At the r²SCAN+rVV10 with HSE06 band edges level, hexagonal LaZn5(10-10) on a trigonal BaSb2O6(10-12) substrate (remark: this method failed a lab check: a barrier's change between two metals on one substrate) shows an Ec − EF at the interface of 0.154 eV and an EF − Ev at the interface of 4.71 eV.
At the r²SCAN+rVV10 with HSE06 band edges level, cubic InTe(100) on a cubic BeS(100) substrate (remark: this method failed a lab check: a barrier's change between two metals on one substrate) shows an Ec − EF at the interface of 2.28 eV and an EF − Ev at the interface of 1.79 eV.
According to r²SCAN+rVV10 with HSE06 band edges, monoclinic Ni3Sn4(001) on a cubic ZnSe(100) substrate (remark: this method failed a lab check: a barrier's change between two metals on one substrate) has an Ec − EF at the interface of 1.10 eV and an EF − Ev at the interface of 1.24 eV.
According to r²SCAN+rVV10 with HSE06 band edges, hexagonal Tc(10-10) on a monoclinic HfO2(11-1) substrate (remark: this method failed a lab check: a barrier's change between two metals on one substrate) has an Ec − EF at the interface of 1.88 eV and an EF − Ev at the interface of 3.78 eV.
According to r²SCAN with HSE06 band edges, Pd2Si on ZnS(001) (remark: this method failed a lab check: a barrier's change between two contacts on one III–V crystal; this method failed a lab check: a barrier's change between two nitrides or other such compounds on Si or Ge) has an Ec − EF at the interface of 1.83 eV and an EF − Ev at the interface of 1.53 eV.
According to r²SCAN+rVV10 with HSE06 band edges, cubic NiAl(110) on a rhombohedral BaTiO3(11-20) substrate, fit 2 (remark: this method failed a lab check: a barrier's change between two metals on one substrate) has an Ec − EF at the interface of 0.247 eV and an EF − Ev at the interface of 3.42 eV.
According to r²SCAN+rVV10 with HSE06 band edges, orthorhombic FeB(110) on a tetragonal AlInAs2(100) [zincblende (110)] substrate (remark: this method failed a lab check: a barrier's change between two metals on one substrate) has an Ec − EF at the interface of 0.735 eV and an EF − Ev at the interface of 0.663 eV.
According to r²SCAN+rVV10 with HSE06 band edges, cubic Li(111) on a rhombohedral MoS2(0001) substrate (remark: this method failed a lab check: a barrier's change between two metals on one substrate) has an Ec − EF at the interface of 0.465 eV and an EF − Ev at the interface of 0.946 eV.
According to r²SCAN+rVV10 with HSE06 band edges, Fm-3m Co(110) on R-3m SrZrN2(10-14), fit 2 (remark: this method failed a lab check: a barrier's change between two metals on one substrate) has an Ec − EF at the interface of -0.0760 eV and an EF − Ev at the interface of 1.22 eV.
At the r²SCAN+rVV10 with HSE06 band edges level, Fm-3m Au(110) on P-4m2 InGaP2(100) [zincblende (110)] (remark: this method failed a lab check: a barrier's change between two metals on one substrate) shows an Ec − EF at the interface of 1.02 eV and an EF − Ev at the interface of 0.762 eV.
According to r²SCAN+rVV10 with HSE06 band edges, Sn(100) bonded to NaCl(001) has an Ec − EF at the interface of 3.05 eV.
According to r²SCAN+rVV10 with HSE06 band edges, rhombohedral Ni3S2(01-12) on a tetragonal NbBO4(100) substrate (remark: this method failed a lab check: a barrier's change between two metals on one substrate) has an Ec − EF at the interface of 0.638 eV and an EF − Ev at the interface of 3.66 eV.
According to r²SCAN+rVV10 with HSE06 band edges, cubic V(110) on a cubic Y2O3(110) substrate (remark: this method failed a lab check: a barrier's change between two metals on one substrate) has an Ec − EF at the interface of 0.999 eV and an EF − Ev at the interface of 4.68 eV.
At the r²SCAN+rVV10 with HSE06 band edges level, cubic VRh3(110) on an orthorhombic LaGaO3(001) substrate (remark: this method failed a lab check: a barrier's change between two metals on one substrate) shows an Ec − EF at the interface of 2.37 eV and an EF − Ev at the interface of 3.14 eV.
At the r²SCAN+rVV10 with HSE06 band edges level, cubic TaN(100) on a rhombohedral RbHoS2(10-14) substrate (remark: this method failed a lab check: a barrier's change between two metals on one substrate; 4f levels left out) shows an Ec − EF at the interface of 0.731 eV and an EF − Ev at the interface of 2.42 eV.
At the r²SCAN+rVV10 with HSE06 band edges level, cubic TiIr3(100) on a GaSe(0001) [P63/mmc] substrate (remark: this method failed a lab check: a barrier's change between two metals on one substrate) shows an Ec − EF at the interface of 0.664 eV and an EF − Ev at the interface of 1.13 eV.
According to r²SCAN+rVV10 with HSE06 band edges, P42/mnm MoO2(101) on Fm-3m Li2S(110), fit 2 (remark: this method failed a lab check: a barrier's change between two metals on one substrate) has an Ec − EF at the interface of 2.12 eV and an EF − Ev at the interface of 2.21 eV.
According to r²SCAN+rVV10 with HSE06 band edges, P63/mmc Cd(0001) on P3121 GeO2(10-11) (remark: this method failed a lab check: a barrier's change between two metals on one substrate) has an Ec − EF at the interface of 1.26 eV and an EF − Ev at the interface of 4.17 eV.
According to r²SCAN+rVV10 with HSE06 band edges, hexagonal Cr2AlC(0001) on an orthorhombic BaSiO3(001) substrate (remark: this method failed a lab check: a barrier's change between two metals on one substrate) has an Ec − EF at the interface of 1.30 eV and an EF − Ev at the interface of 5.16 eV.
At the r²SCAN+rVV10 with HSE06 band edges level, cubic Au(111) on an orthorhombic LaInO3(110) substrate (remark: this method failed a lab check: a barrier's change between two metals on one substrate) shows an Ec − EF at the interface of 2.20 eV and an EF − Ev at the interface of 2.15 eV.
At the r²SCAN+rVV10 with HSE06 band edges level, WSi2N4 monolayer contacted by WSi2(110) (remark: this method failed a lab check: a barrier's change between two contacts, against spectra) shows an Ec − EF at the interface of 1.02 eV and an EF − Ev at the interface of 1.68 eV.
Experiment gives Ti on CdS a Schottky barrier for electrons of 0.84 eV (300 K, n-type, highest reported value). According to r²SCAN with HSE06 band edges, the Ti–CdS(10-10) interface (remark: this method failed a lab check: a barrier's change between two contacts on one III–V crystal; this method failed a lab check: a barrier's change between two nitrides or other such compounds on Si or Ge) has an Ec − EF at the interface of 0.0803 eV and an EF − Ev at the interface of 2.08 eV.
According to r²SCAN+rVV10 with HSE06 band edges, Pmmn Cu3Al(100) on Fmmm Cs2P3(001) (remark: this method failed a lab check: a barrier's change between two metals on one substrate) has an Ec − EF at the interface of 1.33 eV and an EF − Ev at the interface of 0.0603 eV.
At the r²SCAN with HSE06 band edges level, the ScSi–Si(001) interface (remark: this method failed a lab check: a barrier's change on adding atoms) shows an Ec − EF at the interface of 0.264 eV and an EF − Ev at the interface of 0.855 eV.